First-principles data

Calculations on MnO2Te [R-3m] with r²SCAN+U yield a maximum spin moment within an atomic sphere of 4.11 μB.
With r²SCAN, we obtain for AgO6SnTe [C2/c] a maximum spin moment within an atomic sphere of 0.46 μB, a mean spin-splitting energy over the uppermost 1 eV of the occupied bands of 0.041 eV, a mean spin-splitting energy over the first 1 eV of the unoccupied bands of 0.076 eV and a ΔE (lowest non-altermagnetic order minus lowest altermagnetic order) of -4.0 meV per magnetic atom.
With r²SCAN, we obtain for CrMnP2 [P21/m] a maximum spin moment within an atomic sphere of 3.20 μB.
With r²SCAN+rVV10, we obtain for CoIn2Se4 [I-42m] a maximum spin moment within an atomic sphere of 2.36 μB.
Calculations on B2Fe5Nb2W [P4/mbm] with r²SCAN yield a maximum spin moment within an atomic sphere of 1.40 μB and a ΔE (lowest non-altermagnetic order minus lowest altermagnetic order) of -1.0 meV per magnetic atom.
Calculations on WFeRuIr [Pmmm] with r²SCAN yield a maximum spin moment within an atomic sphere of 2.63 μB.
With r²SCAN, we obtain for CoGaIrMn [F-43m] a maximum spin moment within an atomic sphere of 3.57 μB.
Calculations on CrO8Re2 [C2/m] with r²SCAN+U+rVV10 yield a maximum spin moment within an atomic sphere of 2.84 μB.